First-principles data

According to r2SCAN, LaN$_4$Y$_2$Zr (space group P2/m) has an ε$_2$ at 0.5 eV excluding the intraband (Drude) term of 0.09, an ε$_2$ at 0.75 eV excluding the intraband (Drude) term of 0.20, an ε$_2$ at 1 eV excluding the intraband (Drude) term of 2.1, an ε$_2$ at 1.25 eV excluding the intraband (Drude) term of 0.62, an ε$_2$ at 1.5 eV excluding the intraband (Drude) term of 0.36 and an ε$_2$ at 2 eV excluding the intraband (Drude) term of 0.80.
According to r2SCAN, AuLi$_2$Tl (space group F$\bar{4}$3m) has an ε$_2$ at 3 eV excluding the intraband (Drude) term of 1.7 and an ε$_2$ at 5 eV excluding the intraband (Drude) term of 5.7.
According to r2SCAN, Mg$_3$NSn (space group Pm$\bar{3}$m) has an ε$_2$ at 0.5 eV excluding the intraband (Drude) term of 35, an ε$_2$ at 0.75 eV excluding the intraband (Drude) term of 27, an ε$_2$ at 1 eV excluding the intraband (Drude) term of 22, an ε$_2$ at 1.25 eV excluding the intraband (Drude) term of 15, an ε$_2$ at 1.5 eV excluding the intraband (Drude) term of 4.6 and an ε$_2$ at 2 eV excluding the intraband (Drude) term of 3.6.
At the r2SCAN level, Ba2RhAu3Sn4 (space group P-4m2) shows an ε$_2$ at 0.5 eV excluding the intraband (Drude) term of 42, an ε$_2$ at 0.75 eV excluding the intraband (Drude) term of 37, an ε$_2$ at 1 eV excluding the intraband (Drude) term of 32, an ε$_2$ at 1.25 eV excluding the intraband (Drude) term of 33, an ε$_2$ at 1.5 eV excluding the intraband (Drude) term of 18 and an ε$_2$ at 2 eV excluding the intraband (Drude) term of 13.